Simulation summary

When La on Hf's site in HfO2 [Pca21] (charge +2, spin 3/2, about C1 symmetry, nucleus: La with 8 O at 2.28 to 2.95 Å, part of the defect, 4.67 Å from the atom with the most spin) is calculated with DD-PBE0 on HSE06 geometries (remark: a lower, rearranged state exists; the ground state is unsure; the defect's images may have set the spin's place; the electron may be partly the host's own; the isotropic part lacks core polarization), the ¹³⁹La Fermi contact hyperfine coupling is 44.5 MHz and the ¹³⁹La dipolar hyperfine term A_dip (A∥ = A_iso + 2A_dip) is 13.9 MHz.
We ran DD-PBE0 on HSE06 geometries on F_O–Sr_La in hexagonal La2O3 [P-3m1] (charge +1, spin 1/2, on the O site with 6 La at a mean 2.73 Å, about C1 symmetry, nucleus: La with 7 O at 2.31 to 2.83 Å, 2.83 Å from the atom with the most spin) (remark: a lower, rearranged state exists; the isotropic part lacks core polarization) and found that its ¹³⁹La Fermi contact hyperfine coupling is -21.3 MHz and its ¹³⁹La dipolar hyperfine term A_dip (A∥ = A_iso + 2A_dip) is 4.19 MHz.
We ran DD-PBE0 on HSE06 geometries on La on Zr's site next to N on O's site in monoclinic ZrO2 [P21/c] (charge +3, spin 1/2, on the O site with 3 Zr at a mean 2.09 Å, about C1 symmetry, nucleus: La with 6 O at 2.21 to 2.43 Å and 1 N at 3.00 Å, part of the defect, 3.0 Å from the atom with the most spin) (remark: the isotropic part lacks core polarization) and found that its ¹³⁹La Fermi contact hyperfine coupling is -3.40 MHz and its ¹³⁹La dipolar hyperfine term A_dip (A∥ = A_iso + 2A_dip) is 0.42 MHz.
When C on O's site next to La on Zr's site in HfZrO4 [Pc] (polar orthorhombic phase, Hf and Zr in alternate (001) planes, charge 0, spin 1/2, on the O site with 1 Hf and 2 Zr at a mean 2.11 Å, about C1 symmetry, nucleus: La with 7 O at 2.33 to 2.97 Å and 1 C at 2.53 Å, part of the defect, 2.53 Å from the atom with the most spin) is calculated with r2SCAN on HSE06 geometries (remark: the isotropic part lacks core polarization), the ¹³⁹La Fermi contact hyperfine coupling is -44.5 MHz and the ¹³⁹La dipolar hyperfine term A_dip (A∥ = A_iso + 2A_dip) is 7.78 MHz.
When C on Al's site next to La on Al's site in α-Al2O3 [R-3c] (charge +2, spin 1/2, about C1 symmetry, nucleus: La with 11 O at 2.14 to 3.05 Å, part of the defect, 2.14 Å from the atom with the most spin) is calculated with r2SCAN on HSE06 geometries (remark: the isotropic part lacks core polarization), the ¹³⁹La Fermi contact hyperfine coupling is 97.5 MHz and the ¹³⁹La dipolar hyperfine term A_dip (A∥ = A_iso + 2A_dip) is 76.9 MHz.
We ran HSE on La_Zr–Vac_O in ZrSiO4 [I41/amd] (charge +2, spin 1/2, about C1 symmetry, nucleus: La with 7 O at 2.28 to 2.44 Å, part of the defect, 4.85 Å from the atom with the most spin) (remark: the defect's images may have set the spin's place; the isotropic part lacks core polarization) and found that its ¹³⁹La Fermi contact hyperfine coupling is 12.8 MHz and its ¹³⁹La dipolar hyperfine term A_dip (A∥ = A_iso + 2A_dip) is 7.84 MHz.